## beta-Ga2O3, Sr incorporated on the Ga sublattice (SrGa), charge +1, spin 1, on the Ga site with 6 O at a mean 2.00 Å, about Cs symmetry, nucleus: Sr with 7 O at 2.25 to 2.87 Å, part of the defect, 2.39 Å from the atom with the most spin
r²SCAN on HSE06 geometries results
remark: a lower, rearranged state exists; the isotropic part lacks core polarization
isotropic ⁸⁷Sr hyperfine coupling a: -6.68 MHz
axial ⁸⁷Sr hyperfine coupling b (A∥ = a + 2b): -2.56 MHz

## ordered Hf0.5Zr0.5O2 (#7), Sr–Ta defect pair (SrHf–TaHf), polar orthorhombic phase, Hf and Zr in alternate (001) planes, charge 0, spin 1/2, about C1 symmetry, nucleus: Sr with 8 O at 2.32 to 3.05 Å, part of the defect, 2.33 Å from the atom with the most spin
PBEsol on HSE06 geometries results
remark: this charge is never the stable one; the isotropic part lacks core polarization
isotropic ⁸⁷Sr hyperfine coupling a: -14.4 MHz
axial ⁸⁷Sr hyperfine coupling b (A∥ = a + 2b): -6.85 MHz

## hexagonal La2O3 (P-3m1), F on O's site next to Sr on La's site, charge +1, spin 1/2, on the O site with 6 La at a mean 2.73 Å, about C1 symmetry, nucleus: Sr with 6 O at 2.38 to 2.83 Å and 1 F at 2.82 Å, part of the defect, 2.83 Å from the atom with the most spin
DD-PBE0 on HSE06 geometries results
remark: a lower, rearranged state exists; the isotropic part lacks core polarization
isotropic ⁸⁷Sr hyperfine coupling a: 4.18 MHz
axial ⁸⁷Sr hyperfine coupling b (A∥ = a + 2b): -0.72 MHz

## monoclinic O2Zr, Nb–Sr defect pair (NbZr–SrZr), charge -2, spin 1/2, about C1 symmetry, nucleus: Sr with 7 O at 2.29 to 2.48 Å, part of the defect, 3.34 Å from the atom with the most spin
PBEsol on HSE06 geometries results
remark: the isotropic part lacks core polarization
isotropic ⁸⁷Sr hyperfine coupling a: -0.07 MHz
axial ⁸⁷Sr hyperfine coupling b (A∥ = a + 2b): -0.14 MHz